Computed values

AlGa4As3Sb2 in #8, +1.6% (001) biaxial strain by GGA-PBE -> d_max from Al to its first coordination shell 2.691 Å, strain perpendicular to the (001) plane -1.077 %